Simulation summary

DFT-r2SCAN gives CaNbRh2 in P4/mmm a calculated electronic band gap of 0.00 eV. DFT-PBEsol gives Y2PdAu3Zn10 in Cm an atomic volume of 17.1 Å^3/atom. DFT-r2SCAN predicts that P_N (site 3 of 7) in ScGa3Al3N7 in Cm (1 out of 21) (remark: doubtful: the cell isn't fully relaxed) has a calculated maximum bandgap in the neighbourhood of the Fermi energy of 2.775 eV and a calculated ε(lowest unoccupied) − ε(highest occupied) of 2.775 eV. DFT-HSE06 gives the (110) surface of Ag4Al in I4/m (4.5 Å thick film) (remark: doubtful) a mean density of states in a window of roughly ±0.2 eV centred on EF of 0.237 states/eV per atom. DD-RSH-CAM gives 6H-SiC in P63mc a calculated maximum bandgap in the neighbourhood of the Fermi energy of 3.196 eV and a calculated ε(lowest unoccupied) − ε(highest occupied) of 3.196 eV. Experiment gives it a band gap of 3.0 eV (6H, 300 K, indirect). DFT-PBEsol gives V_Cu^0 in ZrNiCuZn in F-43m (32-site supercell, all Δμ = 0 relative to the elemental phases) a formation enthalpy of 0.34 eV. rev-vdW-DF2 predicts that a sheet of Pb2CdI6 in P-31m (1 layer) has an IP of 6.45 eV. DFT-HSE06 predicts that Zn5CdBe2S4Te4 in Cm has a calculated electronic band gap of 1.62 eV. DFT-r2SCAN gives LaYIn6 in P4/mmm a mean density of states in a window of roughly ±0.4 eV centred on EF of 0.432 states/eV per atom. DFT-r2SCAN predicts that Zn_Bi in Bi2Si3O9 in P63/m (1 out of 4) has a cell length a of 6.777 Å, a c of 9.589 Å, an average nearest-neighbor distance at the 3-coordinate dopant site of 1.911 Å and a ΔV/V (per-atom volumes) of -1.143 %. MN15 gives Cd_Ga (next to 1 As and 3 P) in Ga3P2As in P63mc (1 out of 24) a calculated maximum bandgap in the neighbourhood of the Fermi energy of 1.883 eV and a calculated ε(lowest unoccupied) − ε(highest occupied) of 0.000 eV. vdW-DF-C09 predicts that a neutral Ag vacancy (next to 8 Ag and 4 Au) in AuAg3 in C2/m (36-atom cell) has a mean density of states in a window of roughly ±0.4 eV centred on EF of 0.267 states/eV per atom. HSE12s predicts that Al_B (site 2 of 2) in β-mercury tetraborate (1 out of 16) (remark: doubtful) has a calculated maximum bandgap in the neighbourhood of the Fermi energy of 3.781 eV. PET-OMat-S (machine-learned potential) gives Sc6Se5 in C2/m a lowest ω_opt(Γ) (< 0 if imaginary) of 62.97 1/cm. DFT-PBEsol gives Ba3FeBi2O9 in P-3m1 a mean density of states in a window of roughly ±0.4 eV centred on EF of 0.191 states/eV per atom, a spin polarisation near the Fermi level of -43.96 % and a largest local spin magnetic moment μ_spin of 2.649 μ_B. DFT-r2SCAN gives V3MnIr4 in Cmmm (remark: doubtful) a mean density of states in a window of roughly ±0.4 eV centred on EF of 0.706 states/eV per atom, a spin polarisation near the Fermi level of -23.07 % and a largest local spin magnetic moment μ_spin of 3.337 μ_B.